1. vacant O site near the boundary between non-crystalline La2O3 and non-crystalline HfO2, z = 5.4 Å into a-HfO2 (z = 0 at interface 1), bonding neighbors: 3 Hf: HSE06 (remark: one site in one model; a metastable level; not converged with the cell's size; this method missed its lab check; includes rebonding) vertical level above valence band of amorphous La2O3 (charge +1 to 0) 4.73 eV, relaxation energy after the vertical transition (charge +1 to 0) 1.15 eV, vertical level above valence band of amorphous La2O3 (charge 0 to +1) 2.32 eV, relaxation energy after the vertical transition (charge 0 to +1) 1.25 eV, mass-weighted displacement ΔQ between the charge states (+1/0) 11.3 amu^½ Å